Simulation summary

Task: estimate the ωB97M-V//ωB97X-D3(BJ) result for gaseous Pd(allyl)H (name: (allyl)hydridopalladium).
Answer: positive-ion energy change on relaxing from the neutral's geometry (ion undergoes rearrangement) -1.79 eV and ΔE<sub>relax</sub> (anion, neutral geometry → anion geometry) -0.32 eV

Task: estimate the ωB97M-V//ωB97X-D3(BJ) result for gaseous AlMePh (name: methyl(phenyl)aluminium).
Answer: energy of the relaxed cation relative to the cation at the neutral geometry -0.92 eV and ΔE<sub>relax</sub> (anion, neutral geometry → anion geometry) -0.32 eV

Q: What does ωB97M-V//ωB97X-D3(BJ) give for gaseous Hf(NEtMe) (name: (ethylmethylamido)hafnium)?
A: The energy of the relaxed cation relative to the cation at the neutral geometry is -0.15 eV.

Task: estimate the ωB97M-V//ωB97X-D3(BJ) result for gaseous As(NMe2)2 (name: bis(dimethylamido)arsenic).
Answer: energy of the relaxed cation relative to the cation at the neutral geometry -0.67 eV and ΔE<sub>relax</sub> (anion, neutral geometry → anion geometry) -0.46 eV

Q: What does ωB97M-V//ωB97X-D3(BJ) give for gaseous Al(OSiH3) (name: (siloxo)aluminium)?
A: The energy of the relaxed cation relative to the cation at the neutral geometry is -0.22 eV.

Q: What does ωB97M-V//ωB97X-D3(BJ) give for gaseous FeCl2(CO) (name: carbonyldichloroiron)?
A: The energy of the relaxed cation relative to the cation at the neutral geometry is -0.24 eV and the ΔE<sub>relax</sub> (anion, neutral geometry → anion geometry) is -0.68 eV.

Q: What does ωB97M-V//ωB97X-D3(BJ) give for gaseous AsFBr (name: bromofluoroarsenic)?
A: The energy of the relaxed cation relative to the cation at the neutral geometry is -0.17 eV.

Q: What does ωB97M-V//ωB97X-D3(BJ) give for gaseous AsO2F (name: fluorodioxoarsenic)?
A: The energy of the relaxed cation relative to the cation at the neutral geometry is -0.52 eV and the ΔE<sub>relax</sub> (anion, neutral geometry → anion geometry) is -1.59 eV.

Q: What does ωB97M-V//ωB97X-D3(BJ) give for gaseous AlH2(NCO) (name: dihydrido(isocyanato)aluminium)?
A: The energy of the relaxed cation relative to the cation at the neutral geometry is -0.15 eV and the ΔE<sub>relax</sub> (anion, neutral geometry → anion geometry) is -0.38 eV.

Q: What does ωB97M-V//ωB97X-D3(BJ) give for gaseous SiEt2 (name: diethylsilicon)?
A: The energy of the relaxed cation relative to the cation at the neutral geometry is -0.45 eV and the ΔE<sub>relax</sub> (anion, neutral geometry → anion geometry) is -0.11 eV.

Q: What does ωB97M-V//ωB97X-D3(BJ) give for gaseous TeH(NHMe) (name: hydrido(methylamido)tellurium)?
A: The energy of the relaxed cation relative to the cation at the neutral geometry is -0.71 eV.

Task: estimate the ωB97M-V//ωB97X-D3(BJ) result for gaseous ZrCp(NH2)2 (name: diamido(cyclopentadienyl)zirconium).
Answer: energy of the relaxed cation relative to the cation at the neutral geometry -0.12 eV

Q: What does ωB97M-V//ωB97X-D3(BJ) give for gaseous Sc(MeCp)2 (name: bis(methylcyclopentadienyl)scandium)?
A: The energy of the relaxed cation relative to the cation at the neutral geometry is -0.13 eV.

Q: What does ωB97M-V//ωB97X-D3(BJ) give for gaseous SiFBr2 (name: dibromofluorosilyl radical)?
A: The energy of the relaxed cation relative to the cation at the neutral geometry is -1.25 eV and the ΔE<sub>relax</sub> (anion, neutral geometry → anion geometry) is -0.97 eV.

Task: estimate the ωB97M-V//ωB97X-D3(BJ) result for gaseous SnI (name: tin monoiodide).
Answer: energy of the relaxed cation relative to the cation at the neutral geometry -0.03 eV and ΔE<sub>relax</sub> (anion, neutral geometry → anion geometry) -0.18 eV

Q: What does ωB97M-V//ωB97X-D3(BJ) give for gaseous EtCp (name: ethylcyclopentadienyl radical) (remark: a ground state's spin is unsure; spin-contaminated)?
A: The energy of the relaxed cation relative to the cation at the neutral geometry is 0.02 eV.

Q: What does ωB97M-V//ωB97X-D3(BJ) give for gaseous SiFClBrI (name: bromochlorofluoroiodosilane)?
A: The energy of the relaxed cation relative to the cation at the neutral geometry is -0.38 eV.

Q: What does ωB97M-V//ωB97X-D3(BJ) give for gaseous ScH(vinyl)2 (name: hydridodivinylscandium)?
A: The positive-ion energy change on relaxing from the neutral's geometry (ion undergoes rearrangement) is -3.59 eV and the ΔE for anion relaxation from the neutral geometry to a rearranged structure is -0.24 eV.

Task: estimate the ωB97M-V//ωB97X-D3(BJ) result for gaseous AsS (name: arsenic monosulfide).
Answer: energy of the relaxed cation relative to the cation at the neutral geometry -0.10 eV and ΔE<sub>relax</sub> (anion, neutral geometry → anion geometry) -0.16 eV

Task: estimate the ωB97M-V//ωB97X-D3(BJ) result for gaseous Bi(OtBu)3 (name: tris(tert-butoxo)bismuth).
Answer: energy of the relaxed cation relative to the cation at the neutral geometry -0.50 eV

Task: estimate the ωB97M-V//ωB97X-D3(BJ) result for gaseous HfCp (name: (cyclopentadienyl)hafnium) (remark: a ground state's spin is unsure; spin-contaminated).
Answer: energy of the relaxed cation relative to the cation at the neutral geometry -0.05 eV

Q: What does ωB97M-V//ωB97X-D3(BJ) give for gaseous SiMe3I (name: iodotrimethylsilane)?
A: The energy of the relaxed cation relative to the cation at the neutral geometry is -0.30 eV.

Task: estimate the ωB97M-V//ωB97X-D3(BJ) result for gaseous PdH (name: palladium monohydride).
Answer: energy of the relaxed cation relative to the cation at the neutral geometry -0.07 eV and ΔE<sub>relax</sub> (anion, neutral geometry → anion geometry) 0.00 eV

Task: estimate the ωB97M-V//ωB97X-D3(BJ) result for gaseous Hf(SiCl3)Cl3 (name: trichloro(trichlorosilyl)hafnium).
Answer: positive-ion energy change on relaxing from the neutral's geometry (ion undergoes rearrangement) -1.30 eV and ΔE<sub>relax</sub> (anion, neutral geometry → anion geometry) -0.49 eV

Q: What does ωB97M-V//ωB97X-D3(BJ) give for gaseous ZrF3(OH) (name: trifluoro(hydroxo)zirconium)?
A: The energy of the relaxed cation relative to the cation at the neutral geometry is -1.06 eV.

Task: estimate the ωB97M-V//ωB97X-D3(BJ) result for gaseous Sn(O)Me2 (name: dimethyloxotin) (remark: the ion is at best metastable).
Answer: energy of the relaxed cation relative to the cation at the neutral geometry -0.38 eV

Q: What does ωB97M-V//ωB97X-D3(BJ) give for gaseous ZrMeCl3 (name: trichloro(methyl)zirconium)?
A: The energy of the relaxed cation relative to the cation at the neutral geometry is -0.91 eV and the ΔE<sub>relax</sub> (anion, neutral geometry → anion geometry) is -0.55 eV.

Task: estimate the ωB97M-V//ωB97X-D3(BJ) result for gaseous CrO(OH) (name: hydroxooxochromium) (remark: spin-contaminated).
Answer: energy of the relaxed cation relative to the cation at the neutral geometry -0.21 eV

Q: What does ωB97M-V//ωB97X-D3(BJ) give for gaseous GaMe(OSiH3) (name: methyl(siloxo)gallium)?
A: The energy of the relaxed cation relative to the cation at the neutral geometry is -1.29 eV and the ΔE<sub>relax</sub> (anion, neutral geometry → anion geometry) is -0.43 eV.

Q: What does ωB97M-V//ωB97X-D3(BJ) give for gaseous ScI (name: scandium monoiodide) (remark: a ground state's spin is unsure)?
A: The energy of the relaxed cation relative to the cation at the neutral geometry is -0.02 eV and the ΔE<sub>relax</sub> (anion, neutral geometry → anion geometry) is -0.11 eV.

Q: What does ωB97M-V//ωB97X-D3(BJ) give for gaseous Te(OMe)2 (name: dimethoxotellurium)?
A: The energy of the relaxed cation relative to the cation at the neutral geometry is -0.30 eV.

Q: What does ωB97M-V//ωB97X-D3(BJ) give for gaseous Ge(SH)2 (name: bis(sulfanyl)germanium)?
A: The energy of the relaxed cation relative to the cation at the neutral geometry is -0.31 eV and the ΔE<sub>relax</sub> (anion, neutral geometry → anion geometry) is -0.30 eV.